Crystal	System	Method	Remark	Result
the reaction CH3CH2CH2CH* → CH3CH2CH2C* + H* on Rh(100)	-	rev-vdW-DF2	-	C-H distance in the transition state (breaking bond) 1.44 Å; magnitude of the transition state's imaginary frequency (rigid slab) 448 cm-1; net Bader charge on the adsorbate in the transition state -0.28 e; zero-point correction to the forward barrier -0.08 eV
the reaction CH2C* → CHC* + H* on Al/Cu-terminated θ-CuAl2(101)	-	rev-vdW-DF2	-	C-H distance in the transition state (breaking bond) 1.78 Å; magnitude of the transition state's imaginary frequency (rigid slab) 818 cm-1; net Bader charge on the adsorbate in the transition state -2.77 e; zero-point correction to the forward barrier -0.19 eV
the reaction Ru(CH2CHCHCH2)(PhEt)* + O* → Ru(cyclo[C(CHCH3)CHCHCHCHCH])(CH2CHCHCH2)* + OH* on Ru(0001) precovered with 7.5 O per nm²	1.59 nm² cell, PhEt: ethylbenzene	rev-vdW-DF2	the barrier may be far too high, as the path may not begin at the reactant's lowest pose; the barrier may be too low, as DFT didn't follow the whole path	C-H distance in the transition state (breaking bond) 1.39 Å; H-O distance in the transition state (forming bond) 1.24 Å; magnitude of the transition state's imaginary frequency (rigid slab) 1254 cm-1; net Bader charge on the adsorbate in the transition state -0.29 e; zero-point correction to the forward barrier -0.08 eV
the reaction Ir(MeCp)(cod)* + O* → Ir(cyclo[CCH2CH2CHCHCH2CH2CH])(MeCp)* + OH* on Ir(111) precovered with 7.4 O per nm²	1.61 nm² cell, cod: 1,5-cyclooctadiene	rev-vdW-DF2	-	C-H distance in the transition state (breaking bond) 1.43 Å; H-O distance in the transition state (forming bond) 1.15 Å; magnitude of the transition state's imaginary frequency (rigid slab) 806 cm-1; net Bader charge on the adsorbate in the transition state 0.10 e; zero-point correction to the forward barrier -0.15 eV